Relaxed structures from a DFT study of an ordered monolayer of the alkyne C12H5F17 (R-C≡CH → RCC* + ½ H2, R = 1H,1H,2H,2H-perfluorodecyl) on bare Ta(110)

They can include metastable forms, forms that only their symmetry keeps from distorting, and reference structures, such as a clean host or a free molecule. Many lattices were held, and may come from another functional. Learned potentials proposed many of the starting structures, and made any amorphous part.

A slab (24 C, 34 F, 8 H and 28 Ta atoms), relaxed in rev-vdW-DF2 with the first 14 atoms held:
94
Lattice="-9.5081 2.6893 0 -0.9508 -5.3786 0 0 0 42" pbc="T T F"
Ta -2.852 -4.034 1
Ta -9.508 -1.345 1
Ta -6.656 -1.345 1
Ta -3.803 -1.345 1
Ta -0.951 -1.345 1
Ta -7.606 1.345 1
Ta -4.754 1.345 1
Ta -7.606 -2.689 3.329
Ta -4.754 -2.689 3.329
Ta -1.902 -2.689 3.329
Ta -8.557 0 3.329
Ta -5.705 0 3.329
Ta -2.852 0 3.329
Ta 0 0 3.329
Ta -2.855 -4.028 5.622
Ta -9.506 -1.334 5.642
Ta -0.947 -1.328 5.649
Ta -7.606 1.341 5.647
Ta -4.761 1.342 5.643
Ta -6.661 -1.348 5.658
Ta -3.809 -1.341 5.659
Ta -1.913 -2.671 7.932
Ta -2.815 0.022 7.948
Ta -10.442 -2.651 7.955
Ta -7.611 -2.736 7.979
Ta -4.744 -2.725 7.968
Ta -5.668 0.004 8.003
Ta -8.523 -0.01 8.104
C -6.04 -1.799 9.221
C -0.374 -1.744 9.277
C -1.497 -0.933 9.418
C -7.153 -1.02 9.567
H -2.996 0.403 10.253
C -2.146 -0.256 10.606
H -8.692 -2.75 10.653
H -2.38 -4.925 11.055
H -9.682 -1.361 11.13
C -7.538 -0.952 11.069
C -8.732 -1.88 11.342
H -3.44 -1.893 11.271
H -7.782 0.077 11.364
H -6.666 -1.275 11.661
C -2.703 -1.184 11.689
H -1.884 -1.755 12.153
F -4.521 0.259 12.212
F -8.925 1.908 12.617
C -8.831 -2.548 12.7
C -3.392 -0.338 12.748
F -7.687 -3.264 12.968
F -2.555 0.693 13.145
F -0.693 -3.522 13.583
F -4.934 -1.858 13.734
C -9.121 -1.615 13.916
C -3.813 -1.123 14.028
F -8.033 -0.802 14.075
F -2.798 -1.984 14.339
F -4.902 0.801 14.911
F -9.564 2.22 15.088
C -9.436 -2.341 15.276
C -4.093 -0.234 15.281
F -8.353 -3.106 15.6
F -2.898 0.266 15.719
F -1.475 -3.489 16.21
F -6.104 -1.106 16.242
C -9.785 -1.388 16.484
C -4.764 -0.999 16.479
F -4.226 -2.249 16.564
F -8.833 -0.416 16.594
F -4.701 1.071 17.645
F -0.266 -0.506 17.746
C -4.541 -0.267 17.846
C -9.87 -2.134 17.867
F -8.621 -2.594 18.169
F -3.261 -0.51 18.253
F -2.019 -3.314 18.749
F -6.703 -0.033 18.819
F -5.759 -2.04 18.892
C -5.524 -0.7 18.987
C -0.858 -3.95 19.077
F -9.413 -0.32 19.35
F -1.368 -0.052 20.247
C -1.125 -4.788 20.38
C -4.971 -0.407 20.421
F -4.426 0.847 20.45
F -8.7 2.35 20.552
F -4.006 -1.323 20.708
F -2.011 -2.877 21.538
F -6.722 -1.654 21.48
F -6.902 0.542 21.489
C -6.037 -0.489 21.559
C -1.191 -3.939 21.693
F -9.474 -0.809 22.048
F -1.671 -4.72 22.687
F -5.403 -0.437 22.752

A slab (24 C, 34 F, 8 H and 28 Ta atoms), relaxed in rev-vdW-DF2 with the first 14 atoms held:
94
Lattice="-9.5081 2.6893 0 -0.9508 -5.3786 0 0 0 42" pbc="T T F"
Ta -2.852 -4.034 1
Ta -9.508 -1.345 1
Ta -6.656 -1.345 1
Ta -3.803 -1.345 1
Ta -0.951 -1.345 1
Ta -7.606 1.345 1
Ta -4.754 1.345 1
Ta -7.606 -2.689 3.329
Ta -4.754 -2.689 3.329
Ta -1.902 -2.689 3.329
Ta -8.557 0 3.329
Ta -5.705 0 3.329
Ta -2.852 0 3.329
Ta 0 0 3.329
Ta -2.853 -4.048 5.637
Ta -9.509 -1.359 5.634
Ta -6.655 -1.329 5.631
Ta -3.802 -1.331 5.636
Ta -5.712 -4.017 5.658
Ta -0.945 -1.361 5.654
Ta -7.607 1.345 5.651
Ta -7.574 -2.648 7.935
Ta -1.903 -2.8 7.973
Ta -4.749 -2.591 7.961
Ta -8.6 -0.032 7.951
Ta -5.774 0.059 7.988
Ta -9.435 2.637 7.988
Ta -2.857 0.002 8.104
C -1.497 -1.01 9.207
C -4.195 1.01 9.249
C -6.244 -3.554 9.482
C -0.408 -1.818 9.521
H -7.653 -2.486 10.739
C -6.665 -2.983 10.828
C -9.584 0.584 10.988
H -5.946 -2.185 11.09
H -8.896 -0.274 11.092
H -9.066 1.47 11.4
H -1.803 -3.341 11.544
H -2.118 -1.587 11.533
C -1.369 -2.357 11.79
H -6.548 0.618 11.809
C -5.762 1.372 11.976
H -4.796 0.85 12.078
F -8.134 -2.47 13.073
C -7.001 -3.246 13.259
C -1.118 -2.278 13.278
F -5.957 -2.378 13.519
F -0.548 -1.054 13.579
F -3.144 -3.464 13.685
F -9.743 -0.573 13.666
F -3.127 -1.275 14.045
C -2.389 -2.424 14.167
F -7.178 0.277 14.207
C -6.286 1.263 14.533
F -5.097 0.675 14.865
F -9.11 -2.994 15.442
C -2.068 -2.705 15.683
F -1.876 -4.049 15.831
C -7.823 -3.312 15.753
F -7.103 -2.163 15.905
F -0.918 -2.049 16.02
F -4.395 -2.635 16.182
C -3.184 -2.251 16.678
F -3.152 -0.892 16.769
F -7.608 0.181 16.998
C -6.874 1.324 17.131
F -5.589 0.999 17.457
F -9.605 -2.645 17.932
F -3.537 -4.13 18.094
C -3.01 -2.875 18.114
C -8.431 -3.219 18.32
F -1.682 -2.962 18.409
F -7.547 -2.233 18.654
F -4.894 -1.574 18.791
C -3.707 -2.06 19.256
F -8.895 0.559 19.379
F -2.901 -1.014 19.6
C -7.77 1.299 19.6
F -6.726 0.45 19.821
F -5.055 -3.727 20.303
C -3.992 -2.908 20.542
F -9.73 -2.148 20.608
F -2.896 -3.67 20.833
C -7.989 2.153 20.895
F -7.732 -2.78 21.344
F -5.301 -1.162 21.542
C -4.331 -2.063 21.815
F -0.453 -1.587 21.784
C -8.67 1.371 22.065
F -3.243 -1.41 22.275
F -8.018 0.21 22.303
F -4.771 -2.899 22.783
F -8.623 2.133 23.181

A slab (24 C, 34 F, 8 H and 28 Ta atoms), relaxed in rev-vdW-DF2 with the first 14 atoms held:
94
Lattice="-9.5081 2.6893 0 -0.9508 -5.3786 0 0 0 42" pbc="T T F"
Ta -2.852 -4.034 1
Ta -9.508 -1.345 1
Ta -6.656 -1.345 1
Ta -3.803 -1.345 1
Ta -0.951 -1.345 1
Ta -7.606 1.345 1
Ta -4.754 1.345 1
Ta -7.606 -2.689 3.329
Ta -4.754 -2.689 3.329
Ta -1.902 -2.689 3.329
Ta -8.557 0 3.329
Ta -5.705 0 3.329
Ta -2.852 0 3.329
Ta 0 0 3.329
Ta -5.718 -4.017 5.624
Ta -2.841 -4.037 5.646
Ta -6.645 -1.338 5.624
Ta -3.812 -1.344 5.645
Ta -7.629 1.306 5.648
Ta -0.96 -1.357 5.663
Ta -9.488 -1.338 5.697
Ta -7.608 -2.718 7.867
Ta -5.731 -0.014 7.944
Ta -2.897 0.043 7.943
Ta -0.121 0.015 7.905
Ta -4.795 -2.666 7.969
Ta -1.915 -2.677 8.03
Ta -8.561 -0.038 8.254
C -8.126 1.801 9.227
C -3.229 -1.724 9.271
C -9.026 -2.177 9.524
C -4.356 -0.925 9.464
H -5.728 0.395 10.503
C -4.826 -0.22 10.73
C -9.115 -1.63 10.941
H -8.932 -0.538 10.979
H -4.044 0.505 11.023
H -1.75 -3.955 11.246
H -0.313 -0.289 11.407
H -8.303 -2.095 11.529
C -0.956 -4.629 11.617
H -5.93 -1.861 11.676
C -5.151 -1.121 11.928
H -4.254 -1.665 12.267
F -6.8 0.432 12.662
C -0.81 -4.474 13.114
C -5.651 -0.237 13.062
F -4.707 0.731 13.342
F -9.793 -0.538 13.4
F -1.886 -0.299 13.453
F -9.432 -2.739 13.583
F -2.86 -3.486 13.793
C -2.111 -4.625 13.954
F -6.86 -1.999 14.061
C -5.976 -1.002 14.38
F -4.813 -1.579 14.811
F -7.876 0.19 15.134
C -1.838 -4.887 15.484
C -6.614 -0.134 15.527
F -0.697 -0.851 15.649
F -5.89 1.012 15.677
F -10.212 -1.533 15.852
F -3.229 0.574 15.904
C -2.984 -4.427 16.441
F -2.946 -3.068 16.53
F -7.392 -1.994 16.792
C -6.682 -0.835 16.927
F -5.41 -1.128 17.324
F -8.525 0.55 17.615
F -2.445 -0.921 17.846
C -1.913 0.332 17.883
C -7.354 0.018 18.064
F -1.548 -5.139 18.222
F -6.508 1.035 18.401
F -4.773 -3.75 18.501
C -3.597 -4.229 19.001
F -8.786 -1.563 19.127
F -2.805 -3.178 19.361
C -7.669 -0.816 19.358
F -6.63 -1.658 19.622
F -4.033 -0.5 20.027
C -2.963 0.304 20.283
F -8.708 1.131 20.293
F -1.882 -0.475 20.59
C -7.918 0.068 20.627
F -6.722 0.532 21.087
F -5.205 -3.309 21.267
F -9.899 -0.979 21.502
C -4.255 -4.227 21.553
C -8.617 -0.686 21.805
F -3.163 -3.594 22.028
F -7.959 -1.833 22.093
F -3.773 0.323 22.513
F -8.605 0.11 22.897

A slab (12 C, 17 F, 4 H and 16 Ta atoms), relaxed in rev-vdW-DF2 with the first 8 atoms held:
49
Lattice="5.7048 0 0 -1.9016 5.3786 0 0 0 42" pbc="T T F"
Ta 0.951 1.345 1
Ta 3.803 1.345 1
Ta 0 4.034 1
Ta 2.852 4.034 1
Ta 0 0 3.329
Ta 2.852 0 3.329
Ta -0.951 2.689 3.329
Ta 1.902 2.689 3.329
Ta 3.801 1.346 5.642
Ta 0.953 1.345 5.655
Ta -0.009 4.038 5.669
Ta 2.852 4.031 5.654
Ta 2.849 0.026 7.985
Ta 1.908 2.686 8.018
Ta 4.729 2.676 7.993
Ta -1.883 5.358 7.952
C 0.594 3.619 9.288
C -0.542 4.412 9.446
H 5.373 0.079 10.323
C -1.314 4.893 10.657
H 1.879 1.242 10.975
H 3.994 4.031 11.22
C 1.402 0.441 11.569
F -0.437 1.904 11.985
H 0.291 5.247 12.08
C 0.505 1.089 12.605
F 1.859 3.004 12.924
F 5.498 0.128 13.289
C 1.29 1.969 13.63
F 2.298 1.201 14.148
F -0.491 3.406 14.264
C 0.447 2.57 14.809
F 1.92 4.398 15.234
F -0.193 1.553 15.452
C 1.281 3.376 15.872
F 2.217 2.54 16.41
F -0.499 4.833 16.513
C 0.418 3.972 17.046
F 3.816 0.395 17.52
F -0.245 2.952 17.663
C 1.252 4.748 18.131
F 2.17 3.897 18.679
F 1.391 0.852 18.79
C 0.394 5.345 19.3
F 3.839 1.732 19.866
F -0.281 4.338 19.927
C 3.119 0.722 20.398
F 2.053 5.257 21.041
F 2.248 1.238 21.296

A slab (12 C, 17 F, 4 H and 16 Ta atoms), relaxed in rev-vdW-DF2 with the first 8 atoms held:
49
Lattice="-5.7048 0 0 -0.9508 -5.3786 0 0 0 42" pbc="T T F"
Ta -5.705 -4.034 1
Ta -2.852 -4.034 1
Ta -3.803 -1.345 1
Ta -0.951 -1.345 1
Ta -4.754 -2.689 3.329
Ta -1.902 -2.689 3.329
Ta -2.852 0 3.329
Ta 0 0 3.329
Ta -5.705 -4.043 5.635
Ta -2.857 -4.026 5.641
Ta -0.948 -1.354 5.659
Ta -3.8 -1.341 5.68
Ta -3.781 -5.351 8.006
Ta -4.801 -2.726 7.971
Ta -1.941 -2.689 7.971
Ta -5.67 -0.006 7.951
C -1.533 -0.912 9.277
C -0.408 -1.723 9.429
H -4.663 -3.102 10.271
C -5.441 -2.358 10.627
H -4.022 -0.745 11.027
H -6.171 -2.98 11.174
C -4.733 -1.386 11.581
F -2.992 -2.959 11.978
H -5.466 -0.742 12.092
C -3.959 -2.184 12.611
F -2.18 -0.687 13.081
F -4.805 -3.066 13.255
C -3.231 -1.325 13.695
F -4.102 -0.373 14.141
F -1.956 -3.183 14.466
C -2.706 -2.137 14.932
F -0.698 -0.913 15.302
F -3.787 -2.628 15.603
C -1.835 -1.309 15.943
F -2.539 -0.2 16.318
F -0.722 -3.211 16.852
C -1.426 -2.105 17.238
F -5.141 -0.826 17.63
F -2.558 -2.505 17.884
C -0.558 -1.285 18.26
F -1.29 -0.213 18.688
F -5.02 -3.141 19.12
C -5.811 -2.103 19.519
F -3.888 -0.744 20.04
F -1.204 -2.605 20.156
C -5.001 -1.284 20.581
F -5.754 -0.298 21.112
F -4.633 -2.129 21.571

A slab (12 C, 17 F, 4 H and 16 Ta atoms), relaxed in rev-vdW-DF2 with the first 8 atoms held:
49
Lattice="5.7048 0 0 -1.9016 5.3786 0 0 0 42" pbc="T T F"
Ta 0.951 1.345 1
Ta 3.803 1.345 1
Ta 0 4.034 1
Ta 2.852 4.034 1
Ta 0 0 3.329
Ta 2.852 0 3.329
Ta -0.951 2.689 3.329
Ta 1.902 2.689 3.329
Ta 3.806 1.345 5.642
Ta 0.958 1.342 5.656
Ta -0.003 4.035 5.67
Ta 2.857 4.03 5.655
Ta 2.86 0.022 7.985
Ta 1.918 2.682 8.017
Ta 4.74 2.671 7.997
Ta -1.87 5.351 7.952
C 0.606 3.615 9.286
C -0.529 4.408 9.452
H 5.415 0.066 10.394
C -1.261 4.886 10.691
H 1.916 1.254 10.959
H 4.079 4.018 11.268
C 1.494 0.433 11.567
H 0.427 5.246 12.013
F -0.375 1.799 12.14
C 0.659 1.037 12.676
F 1.874 3.057 12.896
F 0.064 0.039 13.416
C 1.478 1.963 13.631
F 2.599 1.277 14.012
F -0.378 3.15 14.528
C 0.732 2.45 14.92
F 1.955 4.475 15.168
F 0.34 1.352 15.622
C 1.58 3.369 15.871
F 2.7 2.687 16.257
F -0.208 4.657 16.793
C 0.82 3.837 17.167
F 4.289 0.232 17.522
F 0.304 2.749 17.801
C 1.726 4.619 18.187
F 2.645 3.759 18.716
F 2.116 0.95 18.881
C 0.93 5.276 19.367
F 0.065 4.368 19.907
F 4.705 1.244 20.044
C 3.733 0.437 20.527
F 2.401 4.802 21.212
F 2.958 1.15 21.376

A slab (12 C, 17 F, 4 H and 20 Ta atoms), relaxed in rev-vdW-DF2 with the first 10 atoms held:
53
Lattice="-6.6556 2.6893 0 -0.9508 -5.3786 0 0 0 42" pbc="T T F"
Ta -2.852 -4.034 1
Ta -6.656 -1.345 1
Ta -3.803 -1.345 1
Ta -0.951 -1.345 1
Ta -4.754 1.345 1
Ta -4.754 -2.689 3.329
Ta -1.902 -2.689 3.329
Ta -5.705 0 3.329
Ta -2.852 0 3.329
Ta 0 0 3.329
Ta -0.955 -1.342 5.631
Ta -4.753 1.335 5.63
Ta -2.86 -4.023 5.681
Ta -6.652 -1.348 5.652
Ta -3.792 -1.345 5.665
Ta -5.665 -0.008 7.938
Ta -2.858 0.006 7.906
Ta -0.046 0.003 7.938
Ta -4.761 -2.711 7.957
Ta -1.898 -2.643 8.025
C -7.239 -0.925 9.259
C -6.124 -1.755 9.402
H -4.405 -2.778 10.229
C -5.339 -2.252 10.6
H -5.791 1.488 10.923
H -4.938 -1.4 11.166
F -3.474 0.456 11.377
C -6.086 -3.227 11.52
H -6.723 -2.685 12.237
C -4.212 1.218 12.278
F -3.248 -2.76 12.485
F -4.962 0.33 13.029
C -4.145 -3.474 13.242
F -1.92 -0.115 13.455
F -1.142 -3.571 13.884
F -4.848 -2.594 14.019
C -2.385 0.945 14.185
C -2.09 -3.736 14.856
F -3.229 0.474 15.144
F -2.463 -2.509 15.329
F -0.108 -0.38 15.558
F -6.031 -0.646 15.757
C -1.449 -4.538 16.042
C -6.865 -1.143 16.713
F -5.347 -2.98 16.846
F -2.386 -4.722 17.013
F -0.675 -2.793 17.469
C -6.027 -2.098 17.632
F -4.153 -0.602 17.779
F -6.866 -2.793 18.455
C -4.969 -1.375 18.532
F -4.223 -2.318 19.152
F -5.564 -0.61 19.47

A slab (12 C, 17 F, 4 H and 20 Ta atoms), relaxed in rev-vdW-DF2 with the first 10 atoms held:
53
Lattice="-6.6556 2.6893 0 -0.9508 -5.3786 0 0 0 42" pbc="T T F"
Ta -2.852 -4.034 1
Ta -6.656 -1.345 1
Ta -3.803 -1.345 1
Ta -0.951 -1.345 1
Ta -4.754 1.345 1
Ta -4.754 -2.689 3.329
Ta -1.902 -2.689 3.329
Ta -5.705 0 3.329
Ta -2.852 0 3.329
Ta 0 0 3.329
Ta -0.954 -1.34 5.632
Ta -4.752 1.337 5.63
Ta -2.859 -4.023 5.68
Ta -6.652 -1.346 5.652
Ta -3.792 -1.344 5.665
Ta -5.666 -0.005 7.937
Ta -2.856 0.007 7.903
Ta -0.042 0.005 7.941
Ta -4.759 -2.705 7.956
Ta -1.897 -2.644 8.024
C -7.239 -0.924 9.262
C -6.12 -1.75 9.403
H -4.378 -2.74 10.222
C -5.32 -2.231 10.597
H -5.731 1.479 10.933
H -4.931 -1.369 11.158
F -3.364 0.523 11.368
C -6.038 -3.22 11.525
H -6.682 -2.694 12.248
C -4.134 1.246 12.274
F -3.213 -2.678 12.517
F -4.859 0.322 13.006
C -4.099 -3.423 13.256
F -1.803 -0.014 13.46
F -1.105 -3.37 14.026
F -4.839 -2.574 14.033
C -3.276 -4.368 14.2
C -2.089 -3.639 14.939
F -3.18 0.493 15.128
F -2.558 -2.462 15.44
F -6.683 2.428 15.516
F -5.857 -0.931 15.99
C -1.437 -4.487 16.091
C -6.907 -1.095 16.847
F -2.379 -4.792 17.032
F -0.668 -2.558 17.271
F -4.054 -2.04 17.706
F -5.504 2.142 17.839
C -6.421 -1.9 18.108
C -4.967 -1.577 18.586
F -4.794 -0.247 18.741
F -7.265 -1.638 19.145
F -4.761 -2.185 19.776

A slab (12 C, 17 F, 4 H and 20 Ta atoms), relaxed in rev-vdW-DF2 with the first 10 atoms held:
53
Lattice="-6.6556 2.6893 0 -0.9508 -5.3786 0 0 0 42" pbc="T T F"
Ta -2.852 -4.034 1
Ta -6.656 -1.345 1
Ta -3.803 -1.345 1
Ta -0.951 -1.345 1
Ta -4.754 1.345 1
Ta -4.754 -2.689 3.329
Ta -1.902 -2.689 3.329
Ta -5.705 0 3.329
Ta -2.852 0 3.329
Ta 0 0 3.329
Ta -0.964 -1.359 5.624
Ta -6.634 -1.336 5.599
Ta -2.846 -4.033 5.686
Ta -3.796 -1.364 5.699
Ta -4.733 1.326 5.659
Ta -0.989 -5.301 7.846
Ta -5.546 -0.198 7.911
Ta -2.784 -0.038 7.93
Ta -4.824 -2.916 8.06
Ta -1.779 -2.599 8.087
C -6.863 1.018 9.155
C -5.552 1.565 9.391
H -4.996 -2.818 10.633
C -5.978 -3.342 10.746
F -3.302 -0.523 10.854
H -6.667 -2.559 11.113
H -5.67 0.193 11.731
C -3.544 0.307 11.95
C -4.901 0.974 11.856
F -3.482 -4.139 11.963
F -1.688 -2.053 12.487
H -5.078 1.461 12.829
F -4.345 -1.581 13.127
C -3.413 -0.577 13.231
C -2.016 -1.228 13.524
F -1.078 -0.235 13.6
F -6.875 -0.835 14.194
F -3.741 0.209 14.305
F -2.877 -3.065 14.785
C -1.968 -2.052 14.868
C -0.567 -2.673 15.205
F -6.305 1.025 15.268
F -5.41 -2.254 15.903
F -2.314 -1.227 15.899
F -1.421 -4.484 16.513
C -7.17 -0.776 16.565
C -5.764 -1.386 16.896
F -4.843 -0.382 16.962
F -0.854 -2.625 17.585
C -5.673 -2.169 18.248
F -4.428 -2.694 18.342
F -5.62 2.202 18.296
F -5.877 -1.347 19.298
